{"compound": "CsKMnF2Cl4", "space_group": "I-4m2", "method": "GW (G0W0@HSE06)", "calculated VBM–CBM gap [eV]": 4.27}